| crystal | space group | case | measured | functional | result |
|---|---|---|---|---|---|
| CaGaAlSe4 | I-4 | - | - | DFT (r2SCAN) | density 4.04 g/cm³; energy above competing phases 43 meV/atom; cohesive energy 3.91 eV/atom |
| naquite (iron monosilicide) | - | spin polarization neglected | FeSi (P213): density 6.1 g/cm³ (300 K) | DFT (r2SCAN) | density 6.53 g/cm³; cohesive energy 4.94 eV/atom |
| cubic Cu₆MnTaSe₈ | #216 | - | - | hybrid DFT (HSE06) | density 5.53 g/cm³; energy above competing phases 63 meV/atom |
| tetragonal Ni₇SbAs₂ | #139 | - | - | r2SCAN+rVV10 | density 8.84 g/cm³; energy above competing phases 25 meV/atom; cohesive energy 4.52 eV/atom; states at Fermi level 0.65 per eV per atom |
| orthorhombic Zr₂CuSi₄ | #63 | - | - | r2SCAN+rVV10 | density 5.35 g/cm³; energy above competing phases 6 meV/atom; cohesive energy 5.66 eV/atom; states at Fermi level 0.27 per eV per atom |
| trigonal K₂BaO₂ | #164 | - | - | DFT (r2SCAN) | density 3.87 g/cm³; energy above competing phases 40 meV/atom; cohesive energy 3.65 eV/atom |
| Sc3SnB | Pm-3m | - | - | DFT (r2SCAN) | density 4.37 g/cm³; energy above competing phases -11 meV/atom; cohesive energy 4.99 eV/atom; states at Fermi level 0.24 per eV per atom |
| KMgP | P4/nmm | - | - | DFT (r2SCAN) | density 2.10 g/cm³; energy above competing phases -168 meV/atom; cohesive energy 2.80 eV/atom |
| orthorhombic Pt₂B | #58 | - | - | rev-vdW-DF2 | density 16.87 g/cm³; energy above competing phases -37 meV/atom; states at Fermi level 0.22 per eV per atom |
| tetragonal Mg₅TeSe₄ | #119 | - | - | r2SCAN+rVV10 | density 3.43 g/cm³; energy above competing phases 30 meV/atom; cohesive energy 3.59 eV/atom |
| cubic ScRhTe | #216 | - | - | DFT (r2SCAN) | density 7.40 g/cm³; energy above competing phases -83 meV/atom; cohesive energy 5.11 eV/atom |
| ZrGe2 | Cmcm | - | - | DFT-PBEsol | density 7.37 g/cm³; energy above competing phases -98 meV/atom; states at Fermi level 0.27 per eV per atom |
| Mn3Zn11 | Cmmm | - | - | DFT (r2SCAN) | density 7.55 g/cm³; energy above competing phases 2 meV/atom; cohesive energy 1.92 eV/atom; states at Fermi level 0.34 per eV per atom |
| L12 MnPd3 | Pm-3m | - | - | DFT (r2SCAN) | density 10.46 g/cm³; energy above competing phases -1 meV/atom; cohesive energy 4.24 eV/atom; states at Fermi level 0.79 per eV per atom |
| rhombohedral Li₃YIn₄ | #155 | - | - | r2SCAN+rVV10 | density 5.36 g/cm³; energy above competing phases 44 meV/atom; cohesive energy 2.89 eV/atom; states at Fermi level 0.36 per eV per atom |
| Th4SiBi3 | P2/c | - | - | r2SCAN+rVV10 | density 10.20 g/cm³; energy above competing phases 5 meV/atom; cohesive energy 5.53 eV/atom; states at Fermi level 0.43 per eV per atom |